freestanding HfO2 membrane with (100) faces and 6 cation layers, derived from the polar oIII polymorph (Pca2_1), polar axis c, 1×2 cell, bare, doped with 1 N for O and 1 F for O per 51 Å² cell, dopants in the second cation layer by one-shot HSE06 on r2SCAN+rVV10 orbitals and geometries (remark: the same calculation in r2SCAN+rVV10 missed its lab check; the doped film is only metastable; the doped film is only metastable with the dopants in the middle) -> dopant segregation energy ΔE_seg from the middle of the film (negative when favoured) -0.130 eV per N
α-cristobalite SiO2(101) with 4.9 single silanols per nm², reaction O-SiMe3* + Ti(OiPr)4 → O-Ti(OiPr)3* + SiMe3(OiPr) (inhibitor's displacement; following O-H* + SiMe3(NMe2) → O-SiMe3* + HNMe2; the grafted Si is bonded to one O of the surface), 1.63 nm² cell by rev-vdW-DF2//r2SCAN+rVV10 (remark: not checked against measurements; a higher saddle may lie on the way; a lower path may exist) -> transition-state energy relative to the adsorbed state 2.15 eV, ΔETS with reactants at infinite separation as reference 0.80 eV, reverse barrier from the adsorbed products 1.48 eV, effective energy barrier including the desorption step (largest climb from any state to any later state) 2.15 eV
In-Ga-Zn oxide (amorphous, 1:3:2 metal atomic ratio), O atom (neighbours Ga at 1.89 Å (which has 4 O), Zn at 1.93 Å (3 O), Ga at 1.96 Å (5 O); 2.99 Å from the defect) at an O vacancy (charge 0; the missing O was bonded to 2 Ga and 1 Zn; nearest metals Ga at 1.5 Å, Ga at 1.6 Å, Zn at 1.9 Å, Ga at 3.5 Å and Zn at 3.5 Å) by HSE06 ΔSCF on r2SCAN geometries (remark: not checked against measurements; a learned potential made the glass) -> O 1s core-level shift (CLS) from the mean O binding energy in the pristine film -0.16 eV
α-Al2O3 [R-3c], interstitial N, net spin 2 μB at charge +1 and 1 μB at charge 0 by HISS (remark: the same atoms are lower as another defect; such values missed their lab check) -> E(q = +1, Req of q = 0) − E(q = +1, Req of q = +1) 1.69 eV, E(q = 0, Req of q = +1) − E(q = 0, Req of q = 0) 2.37 eV
gas-phase formation of AlHCl2 and CH4 from AlH(CH3)Cl and HCl by protonolysis by CCSD(T)//ωB97X-D3(BJ) (remark: the same calculation in ωB97M-V missed its lab check on activation energies) -> activation enthalpy at 298 K relative to the separated reactants on the singlet surface 13.4 kJ mol⁻¹
the reaction AlCpI* → Al(Cp)* + I* on Al-terminated NiAl(100) by harmonic transition-state theory on RPBE//rev-vdW-DF2 (remark: an adsorbate's ring lies on the surface, and has nearly left its metal) -> log10 of the rate constant of the forward reaction in s⁻¹ at 200 °C 11.1, log10 of the rate constant of the forward reaction in s⁻¹ at 300 °C 11.3, log10 of the rate constant of the forward reaction in s⁻¹ at 400 °C 11.5, 300 °C reverse rate constant per site at unit coverages, log10(k/s⁻¹) 8.4
N2H4 on a fluorinated bixbyite Y2O3(111) slab with 3.1 F in bridging sites per nm², not dissociated, surface concentration 0.52E14 cm-2 by r2SCAN+rVV10 -> d_min(N_ads-Y_surf) 2.63 angstrom, maximum change in N–N bond length upon adsorption 0.014 angstrom, largest N-H bond length change upon adsorption 0.007 angstrom
Si [Fd-3m], Se_Si at the 90° Shockley partial, Burgers vector 1/6⟨112⟩, line along ⟨110⟩, glide plane (111), core structure: glide set, with the double-period reconstruction, one defect per 15.4 Å of line by HSE06 on r2SCAN geometries (remark: the same calculation in r2SCAN missed its lab check) -> segregation energy to the dislocation with EF at VBM + 0.09 eV, sign chosen so that positive means attraction 0.34 eV, segregation energy to the dislocation with EF at VBM + 0.97 eV, sign chosen so that positive means attraction 1.19 eV
HfS2(P-3m1):N_S 2.08%, 6.2×10²⁰ cm⁻³, bulk layered structure, periodically repeated neutral impurities, r2SCAN+rVV10 lattice of the pure host, spin-orbit coupling not included by LAK on r2SCAN+rVV10 geometries (remark: not checked against measurements) -> band velocity at EF normalised to the undoped value after correction for band folding by the dopant array 0.93, spectral weight retained by the unfolded band at EF 93 %, N-derived fraction of the band at the Fermi level EF 0.6 %, site-projected band weight at the Fermi surface (replaced atom, before doping) 2.0 %
reaction Ir(C2H4)2(Cp)* → Ir(cyclo[CCHCHCHCH])(C2H4)2* + H* on Ir(211) precovered with 7.7 CO per nm², in-plane cell area 1.82 nm² by harmonic transition-state theory on RPBE//rev-vdW-DF2 (remark: the barrier may be far too high, as the top wasn't joined to the reactant; any barrier to entering the layer is left out; no saddle, as the path falls straight to the products; may be too fast, as any rise to the separated fragments isn't counted) -> log10 of the unblocked reaction probability per gas-surface encounter at 300 °C (no blocking by the layer) -39.0
gas-to-solid reaction forming one W(s) from WCl6(g) and 3/2 CH3OH(g), with 3/2 CO(g) and 6 HCl(g) as by-products by optB88-vdW//rev-vdW-DF2 (remark: this method missed its lab check, putting depositions too far uphill) -> electronic contribution to the reaction energy 3.90 eV, reaction Gibbs energy at 200 °C with all gaseous species at partial pressures of 1 bar -0.10 eV, reaction Gibbs energy at 300 °C with all gaseous species at partial pressures of 1 bar -0.80 eV, reaction Gibbs energy at 400 °C with all gaseous species at partial pressures of 1 bar -1.50 eV
Ti at the Ir(111)/α-Al2O3(0001) coincidence interface with Al-terminated α-Al2O3, one solute atom per 0.77 nm², with Al2O3 strained -1.1% and -1.1% to fit a 3:1 surface-cell match at 30° rotation by r2SCAN (remark: not checked against measurements; an idealized interface, with no sites tried inside the Al2O3; the cell's two interfaces act on each other across the thin layer) -> surface segregation energy E_seg^surf relative to substitution in bulk Ir, solute on the Ir fracture surface (negative if bound) -0.50 eV
clean anatase TiO2(101) surface, C atom (bonded to H and 2 C) of intact adsorbed hexafluoroacetylacetone (enol), at a coverage of 0.86/nm² by PBEsol ΔSCF on r2SCAN+rVV10 geometries (remark: its lab check passed, but had no case like this; at best metastable, as a reacted form is lower) -> C 1s binding energy (referenced to the vacuum level of the adsorbate-free surface, calibrated to one measured line) 289.79 eV
polar orthorhombic (Pca21) ZrO2 with Sc on 12.5% of the cation sites and compensating vacancies on 3.12% of the O sites, (001) film at 0% biaxial strain, one quasi-random Zr28Sc4O62 cell, uniform polarization reversal with oxygen crossing the cation planes, through Pbcm by r2SCAN+rVV10 -> saddle-point volume per cation site 33.32 Å3, calculated band-gap energy (at the transition state) 3.58 eV
the aqueous oxidation of the Si-Ge bond of SiH(GeH3)(OH)-GeH3 (a cluster model of SiGe) by H2SO5, 3 further explicit waters, etchant at 1 mol/L, its parts already together, multistep oxidation by ωB97M-V/SMD//B3LYP-D4 (remark: this method missed its lab check; probably too high, as this functional overestimates saddles with a long O-O bond; ωB97M-V's barriers for Ge and SiGe are far above those from measured etch rates) -> gas-phase electronic energy component of the Gibbs free energy of activation at 25 °C 62.7 kJ mol⁻¹, contribution of implicit solvation to the free energy of activation at 25 °C -18.7 kJ mol⁻¹, ZPE part of the Gibbs barrier (25 °C) -1.7 kJ mol⁻¹, finite-temperature enthalpy correction to the Gibbs free energy barrier (without ZPVE) at 25 °C 2.9 kJ mol⁻¹, -TΔS term in the Gibbs free energy barrier at 25 °C 47.9 kJ mol⁻¹
W substituting for Al at the Σ7 (321)[-111] symmetric tilt grain boundary in CsCl-type RuAl, 1.0 solute atoms per nm² by LAK + Landauer transport (remark: the same calculation in r2SCAN missed its lab check on pure metals' clean boundaries; the solute hardly binds there; the solute's site lies off the boundary plane; may not be converged) -> solute-induced increase in specific grain boundary resistance 0.28 fΩ m², AR 1.46 fΩ m², mean reflection coefficient for electrons 66.6 %, Landauer conductance divided by cross-sectional area 0.4564 ×10¹⁵ S/m²
NH2(ads) → NH(ads) + H(ads) on Rh(211) with a preadsorbed NH density of 9.4 nm⁻², in-plane cell area 1.07 nm² by rev-vdW-DF2 -> nitrogen-hydrogen distance in the activated complex (bond being broken) 1.79 angstrom, ν‡ (magnitude of the imaginary frequency, fixed slab) 687 cm-1, Bader charge on the adsorbate in the transition state (net) -0.46 e, ZPE difference between transition state and initial state -0.22 eV
bilayer of GaSe-type Ga2SSe (Se-Ga-Ga-S from the bottom) on GaSe in AbbA BccB stacking, stacking listed bottom to top, anions in uppercase, layers strained to a common in-plane lattice constant by optB86b-vdW (remark: not checked against measurements) -> ΔV (top vacuum − bottom vacuum) -288.3 mV, interlayer shear mode of rigid layers 13.6 cm-1, wavenumber of the rigid-layer breathing mode 25.9 cm-1
zinc blende CdTe [F-43m], substitutional fluorine impurity at the tellurium site (F_{Te}), energetically preferred configuration in each charge state by r2SCAN (remark: not checked against measurements) -> relaxation volume of the defect with charge +1, electron chemical potential at the VBM 4.6 Å3, relaxation volume at charge +1, Fermi level at the bottom of the conduction band 17.3 Å3, (dE_f/dε_∥)_min over orientations, (001) biaxial strain, tension positive, q = +1, EF = E_VBM -20 meV/%, maximum dE_f/dε over defect orientations for biaxial tensile strain in the (001) plane, q = +1, EF at the VBM 17 meV/%, rate of change of the formation energy with uniaxial-stress tensile strain along [110], q = +1, Fermi energy at the valence band edge, lowest value over orientations -15 meV/%, max. dE_f/dε over orientations (uniaxial stress ∥ [110], tensile ε > 0, q = +1, EF = E_VBM) 32 meV/%
aqueous reaction SiF3(C≡CH) + H2O → C2H2 + SiF3(OH), non-ionized species at 1 mol·L⁻¹ in pure water, solvent not modeled explicitly by ωB97M-V/SMD//B3LYP-D4 (remark: checked against only a few measurements) -> Gibbs free energy of reaction at 25 °C -74.2 kJ mol⁻¹, reaction electronic energy -66.1 kJ mol⁻¹
wurtzite GaN with In on 8.33% of the cation sites, (0001) film at -1% biaxial strain, one quasi-random Ga44In4N48 cell, lowest unconstrained path found for polarization reversal in 48 formula units by LDA (remark: not checked against measurements) -> ferroelectric switching energy barrier 125.6 meV per formula unit
the gas-phase ligand exchange SiF2(CH3)2 + Al(CH3)3 → SiF(CH3)3 + Al(CH3)2F by ωB97X-D3(BJ) -> entropy of activation at 298 K with respect to the free reactants (singlet channel, 1 bar standard state) -188.7 J/(mol K), ZPVE term in the enthalpy barrier for the singlet channel with respect to infinitely separated reactants 8.6 kJ mol⁻¹
gas-phase ligand swap Ti(CH3CH(CH3)O)4 + SiH2Cl2 → Ti(CH3CH(CH3)O)3Cl + SiH2ClOCH(CH3)2 by transition-state theory with Eckart tunneling on PBE0-D3(BJ)//ωB97X-D3(BJ) (remark: not checked against measurements; overstated, as the saddle lies below the reactants) -> log10 rate constant (cm3 molecule-1 s-1, 100 °C, high-P limit) -17.3, log10 rate constant (cm3 molecule-1 s-1, 200 °C, high-P limit) -17.1, log10 rate constant (cm3 molecule-1 s-1, 300 °C, high-P limit) -16.9, log10 rate constant (cm3 molecule-1 s-1, 400 °C, high-P limit) -16.8
ZB AsGa, substitutional sulfur impurity at the arsenic site next to a gallium-on-arsenic antisite defect (S_{As}–Ga_{As}), charge 0, spin 1/2, about C1 symmetry, nucleus: S with 4 Ga at 2.43 to 2.52 Å, part of the defect, 4.06 Å from the atom with the most spin by PBEsol on HSE06 geometries (remark: sensitive to the k-mesh) -> ³³S nuclear quadrupole coupling constant 4.70 MHz, spin-up minus spin-down electron count in the atom's Voronoi cell 0.001 electrons
GeO2 with an amorphous structure, one HF molecule, lowest-energy solute site in one amorphous cell, centred 2.63 Å from the nearest atom of the solute-free host, minimum solute–host separation r(H–O) = 1.72 Å by rev-vdW-DF2 on r2SCAN+rVV10 geometries (remark: not checked against measurements; a learned potential made the glass) -> insertion energy (from the gas phase, negative when bound) -0.65 eV
ZnInGaO4 [R3m], F on O's site, ordered model, (1 Ga + 3 Zn)-coordinated O site, charge +1, no free-carrier scattering, 1e20 defects/cm³ by r2SCAN + T-matrix and Boltzmann transport (remark: this method missed its lab check on dopants that give free carriers; the defect's scattering is probably a little low; the real, disordered material conducts heat much less well) -> mean defect scattering rate of 0.5 THz phonons 0.0089 ns⁻¹, mean defect scattering rate of 1 THz phonons 0.26 ns⁻¹
AlN in the NaCl (B1) structure containing 8.33% antimony on the metal sites, 0 GPa, Al44Sb4N48 quasirandom supercell, single configuration by r2SCAN+rVV10 (remark: this method missed its lab check) -> energy difference from the wurtzite phase, E − E_wurtzite 445.2 meV per formula unit
h-BN, hydrogen interstitial next to a nitrogen-on-boron antisite defect (H_{i}–N_{B}), at the measured lattice, charge 0, spin 1/2, about Cs symmetry, nucleus: B with 3 N at 1.44 to 1.45 Å, 3.06 Å from the atom with the most spin, mean of 2 alike by r2SCAN on HSE06 geometries (remark: in a test radical the isotropic part was over 25% off the all-electron value) -> isotropic ¹¹B hyperfine coupling constant -0.06 MHz, ¹¹B anisotropic hyperfine constant b (A∥ = a + 2b) 0.71 MHz
decomposition of adsorbed SiH3CH3 to adsorbed CH3 and adsorbed SiH3 on Co/Si-terminated CoSi2(110) by rev-vdW-DF2 (remark: not checked against measurements) -> reaction energy relative to isolated adsorbed species, without coadsorbate interactions -0.80 eV
amorphous indium-zinc oxide (2:1 In:Zn), In atom (bonded to 6 O; 2.87 Å from the defect) at interstitial H (charge -1; as a hydroxyl; nearest metals Zn at 2.5 Å, In at 2.5 Å, Zn at 2.5 Å, In at 2.9 Å and Zn at 3.1 Å) by r2SCAN (remark: such values missed their lab check, which had only other elements; a learned potential made the glass; it may ionize in a larger cell; metals trap two of the electrons, and in HSE06 such forms are almost never as stable as charge +1) -> QCC C_Q for In-115 -216 MHz, quadrupolar asymmetry 0.44
zircon (O4SiZr), substitutional phosphorus impurity at the silicon site (P_{Si}), charge +1, D2d symmetry, local vibrational mode: the only one by r2SCAN (remark: its lab check passed, but had no case like this; may lie within the host's longitudinal optical band) -> harmonic vibrational wavenumber 1130 cm-1
bare Mo(110), C atom (bonded to 3 H and O; one of 3 alike) of intact adsorbed SiPh(OMe)3, coverage 0.65 per nm² by r2SCAN ΔSCF on r2SCAN+rVV10 geometries (remark: not checked against measurements) -> core-level C 1s binding-energy shift (relative to C bonded to 3 H and O in gaseous SiPh(OMe)3, after adding the adsorbate-free surface's work function) -0.77 eV, initial-state part of the C 1s shift (relative to C bonded to 3 H and O in gaseous SiPh(OMe)3, after adding the adsorbate-free surface's work function) 1.64 eV, final-state (screening) part of the C 1s shift (relative to C bonded to 3 H and O in gaseous SiPh(OMe)3, after adding the adsorbate-free surface's work function) -2.41 eV